Calculated properties

When triclinic C<sub>10</sub>H<sub>12</sub>N<sub>2</sub>O<sub>8</sub>S<sub>2</sub> (space group P-1) ((001) plane strained biaxially by +2%, remaining dimensions unchanged) is calculated with rVV10, the E<sub>strained</sub> − E<sub>unstrained</sub> is 0.887 meV/atom and the average in-plane normal stress (+ tensile, − compressive) is 0.621 GPa.
When tetragonal Ba<sub>3</sub>Ni<sub>2</sub>O<sub>6</sub> (space group I4/mmm) (ε<sub>biax</sub> = -2.4% in the (100) plane) is calculated with DFT (PBEsol) (remark: doubtful: two programs disagree under PBEsol), the E<sub>strained</sub> − E<sub>unstrained</sub> is 7.359 meV/atom.
We ran PET-OMAD-S (machine-learned potential) on triclinic AlGa<sub>4</sub>NP<sub>4</sub> (space group P1) ((001) plane strained biaxially by -2.4%, remaining dimensions unchanged) and found that its E<sub>strained</sub> − E<sub>unstrained</sub> is 15.16 meV/atom and its average in-plane normal stress (+ tensile, − compressive) is -5.924 GPa.
We ran MACE-MPA-0 (machine-learned potential) on monoclinic CoPt<sub>3</sub>GeSi<sub>3</sub> (space group Pm) ((010) plane strained biaxially by -2.4%, remaining dimensions unchanged) and found that its E<sub>strained</sub> − E<sub>unstrained</sub> is 23.43 meV/atom and its average in-plane normal stress (+ tensile, − compressive) is -11.33 GPa.